Calculated properties

Task: estimate the PBEsol result for orthorhombic BaGa5Zn2 (Immm, #71).
Answer: average volume per atom 19.7 Å³/atom

Q: What does HSE06 give for hexagonal CSScY(11-20) (P63mc, #186) (5.3 Å thick film)?
A: The nearest-neighbor distance averaged over all atoms is 2.303 Å, the film thickness measured between the outermost atomic centers is 4.330 Å and the shortest interatomic distance is 2.127 Å.

Task: estimate the PBEsol+SOC result for P substituting for O in LaOH (F-43m) (1 in 8).
Answer: total magnetic moment per cell 0.996 μB, highest spin moment of any atom 0.256 μB and largest magnitude of the atomic orbital moment μL 0.005 μB

Q: What does LDA give for substitutional Ta on the Zr site (Ta(Zr)) (14-fold site) in trigonal FeSb2Zr6 (P31m, #157) (1/18 substitution) (remark: doubtful: it includes the strain energy of another functional's geometry)?
A: The substitutional energy is 0.45 eV.

Task: estimate the LDA result for a neutral Mo vacancy in HfMoSi4 (P4/mmm) (24-atom cell, from the pure elements) (remark: doubtful: it includes the strain energy of another functional's geometry).
Answer: E_form 4.39 eV

Task: estimate the SCAN+rVV10 result for a neutral Se-site vacancy (V(Se)) (next to 1 Al, 1 In and 1 Zn) in rhombohedral AlInSe6Zn3 (R3, #146) (vs. pure elements, 33 atoms/cell) (remark: doubtful: it includes the strain energy of another functional's geometry).
Answer: E_form 2.68 eV

In the lab, bulk LaN2OTa (phase not stated) shows an optical gap of 2.0 eV (powder, diffuse reflectance onset).
Task: estimate the PBEsol result for orthorhombic LaN2OTa(010) (Pbcm, #57) (5.6 Å thick film).
Answer: calculated electronic band gap 2.00 eV

Task: estimate the HSE06+D3 result for a sheet of TeSe2 (C2/m) (3 layers).
Answer: EA 3.87 eV

Task: estimate the HISS result for trigonal LaSi2SrZn2(11-20) (P-3m1, #164) (10.5 Å thick film).
Answer: WF 3.39 eV

Task: estimate the r2SCAN result for a neutral Au-site vacancy (V(Au)) in tetragonal AuPdPt4 (P4/mmm, #123) (24-atom simulation cell).
Answer: mean outward relaxation of the nearest neighbours around the defect -0.036 Å and maximum host-atom displacement 0.057 Å

Q: What does PBEsol give for monoclinic Cd4Mg2S4SeTe (Cm, #8)?
A: The orientationally averaged effective hole mass (harmonic average) is 0.268 m_0 and the MgCd2S2Te–MgCd2S2Se mixing energy (P3m1 endmembers as reference) is 1.766 meV per atom.

Task: estimate the LDA result for O substituting for N in Sr3MgN (Pm-3m) (1 in 8).
Answer: density of states within about 0.4 eV of the Fermi energy 0.802 states/eV per atom

Task: estimate the AM05 result for a neutral Mg-site vacancy (V(Mg)) (next to 12 Mg) in hexagonal AlCuMg14 (P-6m2, #187) (vs. pure elements, 48 atoms/cell) (remark: doubtful: it includes the strain energy of another functional's geometry).
Answer: E_form 0.87 eV

Q: What does PBEsol give for MgCuP (F-43m)?
A: The calculated direct band gap is 0.779 eV.

Q: What does HISS give for tetragonal K3VO4 (tripotassium vanadate) (I-42m, #121)?
A: The calculated direct band gap is 5.995 eV.

Task: estimate the r2SCAN result for MgPb3S4 (R-3m).
Answer: lattice constant a 4.069 Å, lattice constant c 40.72 Å, crystal density 6.605 g/cm³, nearest-neighbor distance averaged over all atoms 2.864 Å and shortest interatomic distance 2.716 Å